Computed values

[hybrid DFT (HSE06)] YScGa (P4/nmm), (100)-oriented surface, 12.7 Å slab: calculated band gap Eg = 0.00 eV
[hybrid DFT (HSE06)] Tl₃SCl (C2/m): calculated largest Eg near the Fermi energy = 0.626 eV, calculated occupied-unoccupied gap = 0.626 eV
[DFT-PBEsol] Cu₂SiTe₃ (Cc), (010)-oriented surface, 6.2 Å slab: surface energy γ = 0.30 J m-2
[DFT-PBEsol] NbMoS₄, nanosheet, with +4% equibiaxial strain applied in the sheet plane: workfunction = 6.16 eV
[DFT (r2SCAN)] Y₄Rh₃Pd (P4/mmm), neutral Rh vacancy (V_Rh) (site 1 of 3), pure-element reservoirs, 32-atom supercell: E_f = 1.65 eV
[DFT (LDA)] SnSi₁₁ (Pm), substitutional As impurity at the Si site (As_Si) (site 6 of 11), substitution level 1/22 (remark: doubtful: it includes the strain energy of another functional's geometry): ΔE_sub = 0.27 eV
[hybrid DFT (HSE06)] Sc₂Pt₂Ga, film with its surfaces parallel to the (100) planes, thickness t ≈ 8 Å (ordered-cell indices): workfunction = 4.19 eV
[BEEF-vdW] RaBe₂P₂ (I4/mmm), (100)-oriented surface, 9.4 Å slab: VBM depth below vacuum = 4.12 eV
[r2SCAN+D3(BJ)] GeP (P3̄m1), nanosheet, 2 layers thick: CBM depth below vacuum = 4.48 eV
[hybrid DFT (HSE06)] CuGa3P2Te2 (P-4m2): calculated band gap Eg = 1.18 eV
[hybrid DFT (HSE06)] Cs₄Au₂AsBi (Amm2), substitutional Ge impurity at the Bi site (Ge_Bi), substitution level 1/4: cell parameter a = 7.200 angstrom, cell parameter along the b axis = 11.46 angstrom, lattice parameter c = 7.935 angstrom, mean dopant–neighbour distance over the 2 closest atoms = 2.504 angstrom, volumetric strain based on volume per atom = -1.429 %
[optB88-vdW] Y₂Fe₂CSn₂ (C2/m), substitutional Ru impurity at the Fe site (Ru_Fe), substitution level 1/8: near-Fermi-level density of states (DOS, window half-width ≈ 0.4 eV) = 0.604 states/eV per atom
[DFT (LDA)] M-YTaO₄ (C2/c), substitutional Ru impurity at the Ta site (Ru_Ta), substitution level 1/4 (remark: doubtful: it includes the strain energy of another functional's geometry): ΔE_sub = 8.18 eV
[mTASK] Mg₂Zn₃Al (R3̄m), neutral Al-on-Zn antisite defect (Al_Zn), calculated in a cell of 24 atoms: near-Fermi-level density of states (DOS, window half-width ≈ 0.4 eV) = 0.278 states/eV per atom
[HSE03] VMo₂CrN₄ (P6̄m2): near-Fermi-level density of states (DOS, window half-width ≈ 0.4 eV) = 0.385 states/eV per atom
[hybrid DFT (HSE06)] CaYO₂Cl (C2/m), (010)-oriented surface, 3.9 Å slab: calculated band gap Eg = 4.86 eV